r2SCAN+rVV10 predicts that TaW3SSe7 (P3m1) has a DOS within ~0.4 eV of EF of 0.198 states/eV per atom. DFT-r2SCAN gives the (110) facet of Ti2Ru5Al3 (P2/m) (11.1 Å thick film) a DOS within ~0.2 eV of EF of 0.531 states/eV per atom. DFT-PBEsol predicts that a substitutional Ga impurity at the Pt site (Ga_Pt) in CsHPtF6 (C2) (on 1 of 4 sublattice sites) has a substitution energy of -4.28 eV. PET-OMAD-S (machine-learned potential) gives Cu2SiSeTe2 (Cmc2_1) a cell volume per atom of 23.7 Å3/atom. DFT-r2SCAN predicts that a neutral H interstitial in CdSb2O6 (P-31m) (27-atom cell, from the pure elements) (remark: doubtful: it includes the strain energy of another functional's geometry) has a formation energy of 0.58 eV. DFT-HSE06 predicts that a substitutional Ge impurity at the N site (Ge_N) (site 3 of 5) in Y2Sc3In3N8 (C2/m) (on 1 of 16 sublattice sites) has a substitution energy of 5.86 eV. DFT (LDA) predicts that neutral N at an interstitial site (N_i) in NpSbSe (P4/nmm) (calculated in a cell of 24 atoms) has a DOS within ~0.4 eV of EF of 2.062 states/eV per atom, a spin polarisation of the electronic states near the Fermi level of 88.79 %, a total spin magnetic moment of the cell of 28.87 μB and a maximum local spin moment of 3.710 μB. DFT-r2SCAN predicts that Ba2Pt2Au2BiAsSb2 (Pm) has a cell volume per atom of 25.2 Å3/atom.